Relaxed structures from a DFT study of the etch step (*O)SiF3 + HF(g) + HF(g) → *OH + HF(g) + SiF4(g) (HF breaking the last Si-O back bond, with a second HF as the proton's relay; once the site has reacted with 2 HF) on amorphous SiO2 with 1.4 free OH per nm²

They can include metastable forms, forms that only their symmetry keeps from distorting, and reference structures, such as a clean host or a free molecule. Many lattices were held, and may come from another functional. Learned potentials proposed many of the starting structures, and made any amorphous part.

A slab (10 H, 57 O and 28 Si atoms), relaxed in r2SCAN+rVV10 with the first 34 atoms held:
95
Lattice="12.0481 0 0 -0.1842 12.0409 0 0 0 27.5" pbc="T T F"
H 6.495 8.504 6
H 1.397 2.37 6.221
H 5.891 4.253 6.189
H 11.44 11.547 6.235
O 0.269 11.591 6.618
O 0.771 2.226 6.933
O 8.161 3.645 7.092
H 10.633 4.226 7.212
Si 6.606 3.958 7.436
Si 6.571 8.685 7.449
Si 0.771 0.764 7.654
O 7.192 10.182 7.743
H 2.94 4.14 7.884
Si 9.444 3.98 8.027
O 5.941 2.668 8.148
O 7.549 7.546 8.092
O 5.076 8.57 8.086
O 2.237 0.405 8.21
O 6.488 5.182 8.481
O 9.145 0.083 8.704
O 11.695 0.874 8.784
O 9.067 5.368 8.81
O 3.884 10.753 8.875
O 9.703 2.679 8.951
Si 7.654 6.183 8.968
Si 7.948 10.878 9
Si 3.326 0.06 9.347
Si 10.2 1.178 9.301
Si 4.285 9.267 9.312
O 8.806 9.659 9.647
O 2.968 8.441 9.835
O 6.863 11.426 10.101
O 5.329 9.28 10.562
O 2.308 11.819 10.685
Si 3.042 4.29 9.373
O 3.1 5.882 9.549
O 4.467 1.139 9.634
Si 5.361 2.459 9.621
O 4.416 3.694 10.03
O 1.817 3.653 10.236
O 6.687 2.335 10.536
O 7.354 6.405 10.546
Si 2.899 7.046 10.626
O 10.342 1.047 10.884
O 1.47 6.905 11.335
Si 9.121 9.451 11.262
O 9.074 3.193 11.604
O 11.733 3.168 11.663
Si 1.285 3.348 11.749
O 4.153 7.087 11.662
O 10.565 10.03 11.668
Si 7.046 11.527 11.702
Si 7.663 2.453 11.783
O 9.011 7.907 11.793
Si 10.425 2.296 11.929
Si 5.039 8.429 11.944
Si 7.66 6.992 12.024
O 7.983 10.283 12.074
Si 1.972 0.29 12.151
O 8.11 0.857 12.191
O 1.958 1.936 12.242
H 10.78 6.777 12.46
O 6.47 7.98 12.505
O 0.291 11.793 12.481
O 11.352 6.018 12.631
O 5.722 11.778 12.586
O 1.543 4.667 12.709
Si 0.906 6.203 12.688
O 4.201 9.386 12.905
O 6.828 3.025 13.003
Si 11.224 10.724 13.001
O 7.778 5.85 13.175
O 2.815 11.701 13.237
O 10.306 1.647 13.37
O -0.048 9.529 13.786
Si 9.091 0.591 13.935
O 1.341 7.22 13.892
Si 3.544 10.429 13.941
O 9.997 11.352 13.893
Si 5.958 11.982 14.244
H 4.784 5.477 14.323
O 7.55 11.645 14.395
O 5.471 6.112 14.539
Si 7.068 2.62 14.574
Si 7.017 5.624 14.628
Si 1.076 8.679 14.61
O 2.433 9.569 14.747
O 5.913 1.471 14.806
O 8.481 1.887 14.839
O 4.779 11.032 14.846
O 7.006 4.087 15.244
O 7.854 6.577 15.633
O 0.593 8.434 16.133
H 11.871 7.879 16.273
H 7.583 6.598 16.553

A slab (10 H, 57 O and 28 Si atoms), relaxed in r2SCAN+rVV10 with the first 34 atoms held:
95
Lattice="12.0481 0 0 -0.1842 12.0409 0 0 0 27.5" pbc="T T F"
H 6.495 8.504 6
H 1.397 2.37 6.221
H 5.891 4.253 6.189
H 11.44 11.547 6.235
O 0.269 11.591 6.618
O 0.771 2.226 6.933
O 8.161 3.645 7.092
H 10.633 4.226 7.212
Si 6.606 3.958 7.436
Si 6.571 8.685 7.449
Si 0.771 0.764 7.654
O 7.192 10.182 7.743
H 2.94 4.14 7.884
Si 9.444 3.98 8.027
O 5.941 2.668 8.148
O 7.549 7.546 8.092
O 5.076 8.57 8.086
O 2.237 0.405 8.21
O 6.488 5.182 8.481
O 9.145 0.083 8.704
O 11.695 0.874 8.784
O 9.067 5.368 8.81
O 3.884 10.753 8.875
O 9.703 2.679 8.951
Si 7.654 6.183 8.968
Si 7.948 10.878 9
Si 3.326 0.06 9.347
Si 10.2 1.178 9.301
Si 4.285 9.267 9.312
O 8.806 9.659 9.647
O 2.968 8.441 9.835
O 6.863 11.426 10.101
O 5.329 9.28 10.562
O 2.308 11.819 10.685
Si 3.039 4.286 9.374
O 4.466 1.139 9.631
Si 5.361 2.459 9.622
O 3.096 5.88 9.557
O 4.414 3.695 10.028
O 1.812 3.649 10.231
O 6.685 2.334 10.536
O 7.338 6.422 10.539
Si 2.884 7.046 10.626
O 10.345 1.047 10.884
O 1.461 6.914 11.34
Si 9.113 9.447 11.266
O 9.068 3.191 11.594
O 11.727 3.171 11.665
Si 1.28 3.348 11.748
O 4.144 7.087 11.673
O 10.556 10.022 11.681
Si 7.043 11.525 11.703
Si 7.662 2.445 11.785
O 8.993 7.905 11.802
Si 10.418 2.298 11.931
Si 5.03 8.444 11.939
Si 7.649 6.987 12.026
Si 1.964 0.291 12.15
O 7.965 10.269 12.072
O 8.111 0.848 12.185
O 1.947 1.934 12.237
O 6.434 7.948 12.527
O 0.286 11.786 12.478
H 10.78 6.794 12.56
O 5.715 11.769 12.584
O 1.54 4.671 12.698
O 11.353 6.024 12.651
Si 0.907 6.202 12.698
O 4.18 9.388 12.893
O 6.835 2.999 13.012
Si 11.214 10.726 13.01
O 7.742 5.836 13.162
H 4.84 5.872 13.159
O 2.807 11.704 13.238
O 10.289 1.656 13.374
O -0.061 9.539 13.809
Si 9.081 0.594 13.946
O 5.182 5.369 13.907
O 1.366 7.224 13.891
Si 3.532 10.432 13.939
O 9.991 11.361 13.896
Si 5.951 11.97 14.244
Si 6.711 5.498 14.424
O 7.543 11.635 14.387
Si 7.044 2.607 14.589
Si 1.06 8.676 14.606
O 2.428 9.563 14.741
O 5.897 1.449 14.814
O 4.776 11.011 14.844
O 8.463 1.876 14.857
O 6.967 4.081 15.246
O 6.984 6.706 15.469
O 0.46 8.418 16.083
H 6.597 6.635 16.343
H 0.907 7.786 16.65

A slab (10 H, 57 O and 28 Si atoms), relaxed in r2SCAN+rVV10 with the first 34 atoms held:
95
Lattice="12.0481 0 0 -0.1842 12.0409 0 0 0 27.5" pbc="T T F"
H 6.495 8.504 6
H 1.397 2.37 6.221
H 5.891 4.253 6.189
H 11.44 11.547 6.236
O 0.269 11.59 6.618
O 0.771 2.226 6.933
O 8.161 3.645 7.092
H 10.634 4.226 7.212
Si 6.606 3.958 7.436
Si 6.571 8.685 7.449
Si 0.771 0.764 7.654
O 7.192 10.182 7.744
H 2.94 4.14 7.884
Si 9.444 3.98 8.027
O 5.941 2.668 8.148
O 7.549 7.546 8.092
O 5.076 8.57 8.086
O 2.237 0.405 8.21
O 6.488 5.182 8.481
O 9.145 0.083 8.704
O 11.695 0.874 8.784
O 9.067 5.368 8.81
O 3.884 10.753 8.875
O 9.703 2.679 8.951
Si 7.654 6.183 8.968
Si 7.948 10.878 9
Si 3.326 0.06 9.346
Si 10.2 1.178 9.301
Si 4.285 9.267 9.312
O 8.806 9.659 9.647
O 2.968 8.441 9.835
O 6.863 11.426 10.101
O 5.329 9.28 10.562
O 2.308 11.819 10.685
Si 3.04 4.287 9.375
O 4.467 1.138 9.631
Si 5.362 2.458 9.623
O 3.099 5.88 9.562
O 4.415 3.694 10.029
O 1.812 3.651 10.231
O 6.684 2.331 10.539
O 7.34 6.422 10.54
Si 2.885 7.048 10.629
O 10.342 1.044 10.883
O 1.461 6.918 11.341
Si 9.113 9.448 11.264
O 9.069 3.189 11.595
O 11.726 3.167 11.657
Si 1.278 3.349 11.746
O 4.141 7.092 11.68
O 10.557 10.023 11.676
Si 7.042 11.524 11.704
Si 7.662 2.445 11.787
O 8.996 7.905 11.802
Si 10.419 2.295 11.929
Si 5.03 8.447 11.942
Si 7.651 6.987 12.026
Si 1.964 0.292 12.15
O 7.964 10.267 12.072
O 8.112 0.847 12.189
O 1.947 1.936 12.236
H 10.768 6.788 12.483
O 6.435 7.947 12.529
O 0.286 11.786 12.478
O 11.338 6.022 12.623
O 5.715 11.772 12.583
O 1.528 4.673 12.697
Si 0.892 6.202 12.691
O 4.183 9.391 12.899
O 6.837 3.002 13.013
Si 11.217 10.723 13.007
O 7.752 5.836 13.161
H 4.855 5.92 13.231
O 2.807 11.707 13.238
O 10.294 1.651 13.372
O -0.059 9.531 13.799
Si 9.082 0.591 13.942
O 1.322 7.219 13.897
Si 3.531 10.436 13.943
O 9.991 11.354 13.895
O 5.205 5.414 13.972
Si 5.952 11.972 14.244
Si 6.749 5.506 14.447
O 7.543 11.633 14.386
Si 7.051 2.606 14.591
Si 1.067 8.677 14.617
O 2.425 9.57 14.742
O 5.902 1.452 14.813
O 4.775 11.018 14.845
O 8.469 1.872 14.856
O 6.99 4.078 15.252
O 7.095 6.696 15.491
O 0.604 8.436 16.145
H -0.074 7.78 16.318
H 6.69 6.657 16.361

A slab (10 H, 57 O and 28 Si atoms), relaxed in r2SCAN+rVV10 with the first 34 atoms held:
95
Lattice="12.0481 0 0 -0.1842 12.0409 0 0 0 27.5" pbc="T T F"
H 6.495 8.504 6
H 1.397 2.37 6.221
H 5.891 4.253 6.189
H 11.44 11.547 6.235
O 0.269 11.591 6.618
O 0.771 2.226 6.933
O 8.161 3.645 7.092
H 10.633 4.226 7.212
Si 6.606 3.958 7.436
Si 6.571 8.685 7.449
Si 0.771 0.764 7.654
O 7.192 10.182 7.743
H 2.94 4.14 7.884
Si 9.444 3.98 8.027
O 5.941 2.668 8.148
O 7.549 7.546 8.092
O 5.076 8.57 8.086
O 2.237 0.405 8.21
O 6.488 5.182 8.481
O 9.145 0.083 8.704
O 11.695 0.874 8.784
O 9.067 5.368 8.81
O 3.884 10.753 8.875
O 9.703 2.679 8.951
Si 7.654 6.183 8.968
Si 7.948 10.878 9
Si 3.326 0.06 9.347
Si 10.2 1.178 9.301
Si 4.285 9.267 9.312
O 8.806 9.659 9.647
O 2.968 8.441 9.835
O 6.863 11.426 10.101
O 5.329 9.28 10.562
O 2.308 11.819 10.685
Si 3.042 4.288 9.374
O 4.467 1.138 9.631
Si 5.362 2.458 9.623
O 3.106 5.881 9.556
O 4.416 3.694 10.029
O 1.813 3.652 10.229
O 6.685 2.333 10.538
O 7.338 6.423 10.539
Si 2.884 7.045 10.625
O 10.342 1.046 10.884
O 1.457 6.906 11.33
Si 9.113 9.448 11.266
O 9.069 3.191 11.593
O 11.727 3.168 11.658
Si 1.28 3.351 11.745
O 4.138 7.091 11.679
O 10.557 10.02 11.682
Si 7.042 11.525 11.703
Si 7.663 2.447 11.786
O 8.991 7.907 11.803
Si 10.419 2.298 11.928
Si 5.027 8.447 11.94
Si 7.647 6.987 12.026
Si 1.963 0.295 12.148
O 7.966 10.271 12.073
O 8.111 0.849 12.188
O 1.949 1.937 12.233
H 10.77 6.788 12.544
O 6.431 7.948 12.529
O 0.283 11.792 12.473
O 11.346 6.019 12.633
O 5.715 11.773 12.583
O 1.536 4.672 12.695
Si 0.898 6.201 12.69
O 4.176 9.392 12.895
O 6.837 3.002 13.013
Si 11.217 10.729 13.008
O 7.745 5.835 13.16
H 4.849 5.912 13.22
O 2.804 11.71 13.238
O 10.29 1.654 13.371
O -0.053 9.554 13.818
Si 9.081 0.594 13.941
O 1.351 7.231 13.875
Si 3.529 10.437 13.94
O 9.993 11.36 13.899
O 5.196 5.407 13.964
Si 5.951 11.974 14.243
Si 6.739 5.506 14.444
O 7.543 11.634 14.386
Si 7.05 2.608 14.59
Si 1.068 8.666 14.607
O 2.422 9.576 14.747
O 5.901 1.452 14.814
O 4.773 11.019 14.843
O 8.467 1.873 14.857
O 6.985 4.08 15.251
O 7.069 6.701 15.486
O 0.544 8.267 16.081
H 6.668 6.664 16.356
H 0.311 8.97 16.691

A slab (5 F, 11 H, 57 O and 29 Si atoms), relaxed in r2SCAN+rVV10 with the first 34 atoms held:
102
Lattice="12.0481 0 0 -0.1842 12.0409 0 0 0 27.5" pbc="T T F"
H 6.495 8.504 6
H 1.397 2.37 6.221
H 5.891 4.253 6.189
H 11.44 11.547 6.235
O 0.269 11.591 6.618
O 0.771 2.226 6.933
O 8.161 3.645 7.092
H 10.633 4.226 7.212
Si 6.606 3.958 7.436
Si 6.571 8.685 7.449
Si 0.771 0.764 7.654
O 7.192 10.182 7.743
H 2.94 4.14 7.884
Si 9.444 3.98 8.027
O 5.941 2.668 8.148
O 7.549 7.546 8.092
O 5.076 8.57 8.086
O 2.237 0.405 8.21
O 6.488 5.182 8.481
O 9.145 0.083 8.704
O 11.695 0.874 8.784
O 9.067 5.368 8.81
O 3.884 10.753 8.875
O 9.703 2.679 8.951
Si 7.654 6.183 8.968
Si 7.948 10.878 9
Si 3.326 0.06 9.347
Si 10.2 1.178 9.301
Si 4.285 9.267 9.312
O 8.806 9.659 9.647
O 2.968 8.441 9.835
O 6.863 11.426 10.101
O 5.329 9.28 10.562
O 2.308 11.819 10.685
Si 3.045 4.286 9.373
O 4.467 1.137 9.634
Si 5.363 2.456 9.62
O 3.096 5.877 9.56
O 4.42 3.692 10.03
O 1.817 3.639 10.222
O 6.7 2.317 10.514
O 7.34 6.412 10.541
Si 2.886 7.048 10.626
O 10.344 1.051 10.884
O 1.441 6.922 11.311
Si 9.109 9.453 11.268
O 9.065 3.199 11.61
O 11.718 3.188 11.635
Si 1.271 3.351 11.734
O 4.122 7.1 11.68
O 10.556 10.016 11.698
Si 7.042 11.535 11.703
Si 7.655 2.453 11.775
O 8.991 7.911 11.794
Si 10.421 2.308 11.924
Si 5.03 8.429 11.945
Si 7.65 6.981 12.024
O 7.965 10.281 12.079
Si 1.969 0.293 12.151
O 8.12 0.859 12.187
O 1.923 1.935 12.235
H 10.767 6.795 12.416
O 6.437 7.928 12.535
O 0.306 11.751 12.501
O 11.33 6.041 12.632
O 5.726 11.805 12.592
O 1.531 4.681 12.674
Si 0.889 6.203 12.659
O 4.208 9.423 12.879
O 6.787 3.016 12.971
Si 11.204 10.725 13.028
O 7.833 5.815 13.127
O 2.836 11.738 13.231
O 10.317 1.658 13.366
Si 9.082 0.624 13.927
O 1.323 7.231 13.862
O -0.107 9.53 13.872
Si 3.564 10.461 13.921
O 9.981 11.374 13.898
Si 5.956 12.014 14.253
O 7.548 11.686 14.408
Si 7.029 2.657 14.548
Si 1.095 8.689 14.566
Si 7.774 5.52 14.747
O 2.424 9.606 14.698
O 5.897 1.499 14.816
O 8.467 1.948 14.793
F 11.57 3.999 14.82
O 4.784 11.051 14.848
O 6.986 4.14 15.19
O 9.329 5.317 15.164
F 4.666 7.659 15.339
H 6.293 7.079 15.498
O 7.215 6.773 15.559
Si 10.624 4.723 15.836
H 4.052 7.73 16.072
O 0.771 8.37 16.149
H 0.168 7.634 16.327
F 11.471 5.919 16.444
H 2.115 8.084 16.856
F 10.312 3.742 17.013
F 3.002 7.856 17.189

A slab (3 F, 9 H, 57 O and 29 Si atoms), relaxed in r2SCAN+rVV10 with the first 34 atoms held:
98
Lattice="12.0481 0 0 -0.1842 12.0409 0 0 0 27.5" pbc="T T F"
H 6.495 8.504 6
H 1.397 2.37 6.221
H 5.891 4.253 6.189
H 11.44 11.547 6.235
O 0.269 11.591 6.618
O 0.771 2.226 6.933
O 8.161 3.645 7.092
H 10.633 4.226 7.212
Si 6.606 3.958 7.436
Si 6.571 8.685 7.449
Si 0.771 0.764 7.654
O 7.192 10.182 7.743
H 2.94 4.14 7.884
Si 9.444 3.98 8.027
O 5.941 2.668 8.148
O 7.549 7.546 8.092
O 5.076 8.57 8.086
O 2.237 0.405 8.21
O 6.488 5.182 8.481
O 9.145 0.083 8.704
O 11.695 0.874 8.784
O 9.067 5.368 8.81
O 3.884 10.753 8.875
O 9.703 2.679 8.951
Si 7.654 6.183 8.968
Si 7.948 10.878 9
Si 3.326 0.06 9.347
Si 10.2 1.178 9.301
Si 4.285 9.267 9.312
O 8.806 9.659 9.647
O 2.968 8.441 9.835
O 6.863 11.426 10.101
O 5.329 9.28 10.562
O 2.308 11.819 10.685
Si 3.041 4.287 9.375
O 4.467 1.138 9.634
Si 5.362 2.458 9.62
O 3.084 5.878 9.564
O 4.418 3.694 10.028
O 1.817 3.636 10.227
O 6.698 2.323 10.518
O 7.342 6.412 10.542
Si 2.882 7.05 10.631
O 10.344 1.051 10.884
O 1.452 6.93 11.341
Si 9.112 9.457 11.266
O 9.071 3.195 11.615
O 11.728 3.179 11.653
Si 1.282 3.351 11.745
O 4.132 7.097 11.672
O 10.555 10.03 11.681
Si 7.04 11.53 11.703
Si 7.662 2.446 11.774
O 8.996 7.914 11.795
Si 10.428 2.301 11.929
Si 5.036 8.426 11.941
Si 7.662 6.98 12.02
Si 1.968 0.294 12.15
O 7.958 10.271 12.077
O 8.119 0.852 12.185
O 1.946 1.937 12.24
H 10.792 6.801 12.47
O 6.439 7.912 12.543
O 0.292 11.785 12.485
O 5.72 11.798 12.589
O 1.547 4.679 12.683
O 11.348 6.034 12.657
Si 0.908 6.207 12.694
O 4.232 9.392 12.921
O 6.803 3.009 12.979
Si 11.221 10.723 13.014
O 7.85 5.812 13.125
O 2.825 11.711 13.226
O 10.313 1.649 13.369
O -0.052 9.533 13.805
Si 9.089 0.604 13.93
O 1.345 7.217 13.903
Si 3.547 10.442 13.937
O 9.987 11.359 13.892
Si 5.952 12.003 14.249
O 7.544 11.671 14.4
Si 7.042 2.637 14.552
Si 1.075 8.677 14.623
Si 7.84 5.476 14.732
O 2.433 9.579 14.725
O 5.899 1.49 14.817
O 8.472 1.924 14.807
F 11.623 3.921 14.843
O 4.78 11.043 14.849
O 9.391 5.253 15.121
O 7.013 4.128 15.19
H 6.407 7.031 15.521
O 7.319 6.741 15.58
Si 10.655 4.637 15.843
O 0.609 8.432 16.143
H 0.178 7.6 16.361
F 11.487 5.804 16.511
F 10.268 3.637 16.981
